First-principles data

Crystal & Symmetry & Functional & Result \\
\hline
VW5Sn2 & P-4m2 & MACE-MPA-0 (machine-learned potential) & lowest Γ-point phonon frequency excluding acoustic modes (imaginary reported as negative) 70.27 cm^-1 \\
Co2PtTi & P21/m, No. 11 & GGA-PBEsol & electronic density of states near the Fermi level (within about 0.2 eV) 0.934 states/eV per atom; spin polarisation of the electronic states near the Fermi level -45.20 %; largest single-site spin moment (m_max) 1.063 μB \\